TaWMo2 (Fm-3m) by DFT (PBE) -> volumetric mass density 14.12 g/cm3, energy relative to competing phases -30 meV per atom, cohesion energy 7.42 eV per atom, density of states at the Fermi level 0.49 per eV per atom
Zr2IBr3 (Pmn21) by r2SCAN+rVV10 -> volumetric mass density 5.48 g/cm3, energy relative to competing phases 16 meV per atom, cohesion energy 4.36 eV per atom
Cr2La3O12Ta2 (P1) by DFT (PBE) -> enthalpy of formation -2.9 eV per atom
CuFe2NaS4 (Pc) by r2SCAN meta-GGA -> computed direct gap Eg^dir 0.88 eV